DFT results

formula  symmetry  system  functional  F height above the topmost atom of the film [Å]  shortest F(ads)–Cu interatomic distance [Å]
Cu  Fm-3m  free-standing 1.14 nm thick (110) film, 9 atomic layers, with 5.5 F atoms/nm² adsorbed in an ordered layer on the top face  DFT (r2SCAN)  1.42  1.92